crystal & space group & case & functional & remark & substitution energy [eV] \\
\hline
ZrTi3Si4 & Pm, monoclinic & Ag atom occupying a Ti lattice site (site 2 of 3), 1 in 12 & DFT (PBE) & - & 3.15 \\
Ca3PbF8 & Cmmm, orthorhombic & Cl atom occupying a F lattice site (next to 3 Ca, 6 F and 1 Pb), 1 in 16 & optB88-vdW & doubtful: it includes the strain energy of another functional's geometry & 3.19 \\
In2GaAlAs4 & R3m & Ge substituting for Ga, 1 in 4 & DFT (PBEsol) & - & 1.06 \\
Pt6TiSi2 & P3 & As substituting for Si (site 1 of 2), 1 in 6 & PET-OMat-S (machine-learned potential) & - & 1.34 \\
Pb5S3SeTe & R3m, rhombohedral & In atom occupying a Pb lattice site (site 1 of 5), 1 in 20 & DFT (PBEsol) & - & 0.59 \\
TiV3Al2C2 & P3m1, trigonal & Cd atom occupying an Al lattice site (next to 6 Al and 6 V), 1 in 8 & AM05 & doubtful: it includes the strain energy of another functional's geometry & 0.99 \\
fluorite-type cobalt disilicide & Fm-3m, cubic & Au atom occupying a Co lattice site, 1 in 8 & DFT (LDA) & doubtful: it includes the strain energy of another functional's geometry & 2.11 \\
HfTi3N2 & Amm2 & As substituting for N (next to 1 Hf and 5 Ti), 1 in 8 & DFT (r2SCAN) & - & 4.03 \\
InGa3Se2S2 & P3m1 & As substituting for Se (site 1 of 2), 1 in 8 & DFT (PBE) & doubtful: it includes the strain energy of another functional's geometry & 1.59 \\
HfSnSSe3 & P3m1 & Sb substituting for Se (site 1 of 3), 1 in 12 & LAK & doubtful: it includes the strain energy of another functional's geometry & 3.23 \\
Au3AgIn & P3m1, trigonal & Sn atom occupying an In lattice site, 1 in 6 & DFT (PBE) & doubtful & 0.18 \\
sodium lutetium sulfide & R-3m, rhombohedral & Bi atom occupying a S lattice site, 1 in 14 & PET-OMat-S (machine-learned potential) & - & 4.45 \\
zinc-blende SiGe & - & Sb atom occupying a Si lattice site, 1 in 27 & MACE-MPA-0 (machine-learned potential) & - & 0.27 \\
Mg2ZnCl6 & - & Br atom occupying a Cl lattice site (next to 1 Mg and 2 Zn) in a sheet, 1 in 18 & DFT (LDA) & doubtful: it includes the strain energy of another functional's geometry & 0.34 \\
ThNi2 & Fd-3m & Pt substituting for Ni, 1 in 16 & PET-OMat-S (machine-learned potential) & - & -1.16 \\
CsCl-type ZrRu & - & W atom occupying a Zr lattice site, 1 in 16 & DFT (PBEsol) & doubtful: it includes the strain energy of another functional's geometry & 2.13 \\
CoB & Pnma & Mn substituting for Co, 1 in 16 & PET-OMat-S (machine-learned potential) & - & 0.03 \\
alpha-caesium chloride & - & Br atom occupying a Cl lattice site, 1 in 16 & SevenNet-l3i5 (machine-learned potential) & - & 0.26 \\
Ti3AlC & R-3m, rhombohedral & N atom occupying a C lattice site, 1 in 7 & DFT (PBEsol) & - & -2.00 \\
YScCo4B4 & P4/mmm, tetragonal & La atom occupying an Y lattice site, 1 in 4 & DFT (PBE) & - & 0.80 \\
B20 cobalt monogermanide & P213, cubic & Ga atom occupying a Ge lattice site, 1 in 16 & DFT (PBEsol) & - & -0.14 \\
spinel magnesium gallium oxide & - & In atom occupying a Mg lattice site, 1 in 4 & DFT (LDA) & - & 4.47 \\
Ga2SeS & P-6m2 & Si substituting for Ga (next to 1 Ga and 3 Se), 1 in 16 & PBE+D3(BJ) & - & 1.65 \\
TaWS3Se & P3m1, trigonal & Sb atom occupying a Ta lattice site, 1 in 4 & PBE+D3(BJ) & - & 4.31 \\
ZrSiC2 & R3m, rhombohedral & Ga atom occupying a Si lattice site, 1 in 7 & MACE-MPA-0 (machine-learned potential) & - & 0.40 \\
Ge & P43212 & Sb substituting for Ge (site 1 of 2), 1 in 24 & DFT (PBE) & doubtful & 0.47 \\
Pt5InAs & P4/mmm, tetragonal & Hg atom occupying an In lattice site, 1 in 4 & PET-OMat-S (machine-learned potential) & - & 1.66 \\
Ta6GeSi & Pm-3, cubic & As atom occupying a Si lattice site, 1 in 4 & DFT (PBEsol) & - & 0.34 \\
Ge3Si3N8 & R-3m, rhombohedral & Sb atom occupying a Si lattice site (6-fold site), 1 in 6 & DFT (PBE) & doubtful: it includes the strain energy of another functional's geometry & 5.38 \\
LaMn2Li3 & P6/mmm, hexagonal & Y atom occupying a La lattice site, 1 in 6 & MACE-MPA-0 (machine-learned potential) & - & 0.02 \\
TaSiC2 & R3m, rhombohedral & As atom occupying a C lattice site (next to 3 Si and 1 Ta), 1 in 14 & DFT (PBEsol) & - & 0.31 \\
Co4GeSi3 & R3, rhombohedral & Cu atom occupying a Co lattice site (next to 6 Co, 1 Ge and 6 Si), 1 in 16 & DFT (PBE) & doubtful: it includes the strain energy of another functional's geometry & 1.32 \\